compound & case & method & remark & result \\
\hline
reaction Co(acac)2* → Co(acac)* + acac* on Si-terminated CoSi2(111) precovered with 6.1 Co per nm² & 1.49 nm² cell, acac: acetylacetonate & rev-vdW-DF2 & the barrier may be too high, as the path starts above the reactants' lowest state & breaking Co-O bond distance at the TS 2.12 angstrom; ν$_{imag}$ of the transition state (magnitude, slab frozen) 48 cm^-1; net QTAIM charge on the adsorbate in the transition state -0.63 e; ZPE difference between transition state and initial state -0.09 eV \\
Co(acac)3* + O* → Co(acac)2* + CH$_3$C(O)$_2$CHC(CH$_3$)O* on Co(0001) & acac: acetylacetonate & rev-vdW-DF2 & the barrier may be far too high, as the path may not begin at the reactant's lowest pose; DFT didn't follow the whole path & breaking Co-O bond distance at the TS 2.14 angstrom; length of the forming C-O bond in the transition state 2.73 angstrom; ν$_{imag}$ of the transition state (magnitude, slab frozen) 35 cm^-1; net QTAIM charge on the adsorbate in the transition state -2.37 e; ZPE difference between transition state and initial state 0.01 eV \\